Simulation summary

When K<sub>4</sub>ZnW<sub>3</sub>O<sub>12</sub> (space group P-1) is calculated with r2SCAN meta-GGA, the effective mass m<sub>n</sub>* for electrons 11° away from the a axis is 11 m_0, the effective mass of electrons at an angle of 5° to the crystallographic c axis is 20 m_0 and the electron effective mass at 2° from the normal to the ac plane is 28 m_0.

We ran r2SCAN meta-GGA on Ba3MgPt2O9 (space group P63/mmc) and found that its per-atom electron population of the occupied Ba(5p) states is 5.9, its centre of gravity of the occupied Ba 5p states with respect to the Fermi energy is -11.24 eV, its per-atom electron population of the occupied Pt(5d) states is 7.4, its centre of gravity of the occupied Pt 5d states with respect to the Fermi energy is -4.70 eV, its per-atom electron population of the occupied O(2p) states is 5.1 and its centre of gravity of the occupied O 2p states with respect to the Fermi energy is -2.93 eV.

We ran r2SCAN meta-GGA on MoMn<sub>2</sub>B<sub>4</sub> (space group Immm) and found that its formation energy per atom is -0.45 eV per atom.

We ran r2SCAN+rVV10 on C<sub>13</sub>H<sub>13</sub>NO<sub>5</sub> (space group Pc) and found that its per-atom electron population of the occupied C(2p) states is 2.7, its band center ε_2p − E<sub>VBM</sub> of occupied C states is -4.89 eV, its per-atom electron population of the occupied H(1s) states is 0.6, its band center ε_1s − E<sub>VBM</sub> of occupied H states is -5.67 eV, its per-atom electron population of the occupied O(2p) states is 4.8 and its band center ε_2p − E<sub>VBM</sub> of occupied O states is -3.18 eV.

When Y<sub>3</sub>NiPd<sub>2</sub> (space group P2<sub>1</sub>/m) is calculated with r2SCAN meta-GGA, the L* is 78, the CIELAB a* is 0.00, the yellowness (b*) is 4 and the chroma C* is 4.

We ran HSE06 hybrid DFT on RbAgCl<sub>2</sub> (space group Cmcm) and found that its theoretical lowest direct bandgap is 3.72 eV and its theoretical electronic band gap E<sub>g</sub> with SOC included is 3.58 eV.

When Ti<sub>3</sub>VAl<sub>2</sub> (space group P-3m1) is calculated with r2SCAN meta-GGA, the elastic stiffness constant C<sub>11</sub> is 228 GPa, the elastic stiffness constant C<sub>12</sub> is 84.0 GPa, the elastic stiffness constant C<sub>13</sub> is 38.3 GPa, the elastic stiffness constant C<sub>33</sub> is 254 GPa, the elastic stiffness constant C<sub>44</sub> is 62.0 GPa and the elastic stiffness constant C<sub>14</sub> is 11.4 GPa.

When ScPtSi<sub>3</sub> (space group P2/m) is calculated with r2SCAN meta-GGA, the unscreened plasma energy of the conduction electrons is 3.81 eV, the minimum unscreened plasma energy over polarizations is 2.24 eV, the energy of the lowest plasmon mode is 18.60 eV, the solar absorptance of an opaque sample is 46 %, the daylight transmission at 10 nm thickness is 25 % and the width of the energy range where the principal components of Re ε differ in sign is 0.00 eV.

When Mo<sub>3</sub>NiB<sub>3</sub> (space group Cmcm) is calculated with r2SCAN meta-GGA, the L* is 81, the CIELAB a* is -1, the yellowness (b*) is 6 and the chroma C* is 6.

When Ta3MoSeS7 (space group R3m) is calculated with r2SCAN+rVV10, the magnetization M is 0.16 μB per atom.

We ran HSE06 hybrid DFT on NaGdP<sub>4</sub>O<sub>12</sub> (space group P2<sub>1</sub>/c) and found that its theoretical band gap is 7.67 eV.

When Cu<sub>3</sub>Fe<sub>4</sub>(PO<sub>4</sub>)<sub>6</sub> (space group P-1) is calculated with r2SCAN+U, the energy above hull (E<sub>hull</sub>) is 0.0 meV atom⁻¹ and the D<sub>calc</sub> is 4.02 g cm⁻³.

We ran r2SCAN+U on Ba<sub>2</sub>GdMoO<sub>6</sub> (space group C2/m) and found that its elastic stiffness constant C<sub>11</sub> is 272 GPa, its elastic stiffness constant C<sub>12</sub> is 82.2 GPa, its elastic stiffness constant C<sub>13</sub> is 59.2 GPa, its elastic stiffness constant C<sub>22</sub> is 281 GPa, its elastic stiffness constant C<sub>23</sub> is 85.7 GPa and its elastic stiffness constant C<sub>33</sub> is 253 GPa.

When WNi<sub>6</sub>Pt<sub>5</sub> (space group Immm) is calculated with r2SCAN meta-GGA, the bare plasma frequency ω<sub>pl</sub> is 3.64 eV, the rms Fermi velocity ⟨v_F²⟩^(1/2) is 2.78 ×10⁵ m/s, the product of resistivity and mean free path is 12.1 ×10⁻¹⁶ Ω m², the minimum plasma energy ħω_p is 3.40 eV, the highest plasma frequency ω<sub>p</sub> in any direction is 3.83 eV and the ρλ along the most favorable axis is 10.7 ×10⁻¹⁶ Ω m².

When Ta<sub>2</sub>MoRh (space group P4/mmm) is calculated with r2SCAN meta-GGA, the ρλ along the worst axis is 11.2 ×10⁻¹⁶ Ω m².

We ran r2SCAN meta-GGA on HfNiCu4 (space group F-43m) and found that its imaginary part of the interband dielectric function at 0.5 eV is 108, its imaginary part of the interband dielectric function at 0.75 eV is 66, its imaginary part of the interband dielectric function at 1 eV is 33, its imaginary part of the interband dielectric function at 1.25 eV is 12, its imaginary part of the interband dielectric function at 1.5 eV is 21 and its imaginary part of the interband dielectric function at 2 eV is 33.